PBE+D3 run on gamma-InSe [R3m], sheet, 2 layers finished: ionisation energy = 5.61 eV